{"formula": "otherwise clean Si(001)-(2×1) surface", "case": "reaction C3H7* → H* + C3H6(g) (β-hydride elimination; the group's β H atom goes to the Si atom that bore the alkyl) at the two atoms of one dimer (Si-C3H7 and Si-H), lateral cell area of 2.36 nm²", "xc": "r²SCAN+rVV10", "ZPE correction to the reaction energy, with separated products as the final state [eV]": -0.17}
{"formula": "Si₀.₅Ge₀.₅(100)-2×1 with one Cl saturating the dangling bond of each dimer atom", "case": "etch step (*Si)GeCl3 → *SiCl + GeCl2(g) (GeCl2 leaving; once the site has reacted with 2 HCl), at the Ge initially coordinated to three Cl (2.15, 2.16, 2.16 Å) and one Si (2.45 Å), cleavage of its 2.16 and 2.45 Å bonds, 1.22 nm² surface cell", "xc": "r²SCAN+rVV10", "remark": "includes the strain of a crowded layer; may include the relief of strain in an etched pit; one random arrangement of the alloy", "zero-point correction to the reaction energy (to the separated products) [eV]": -0.04}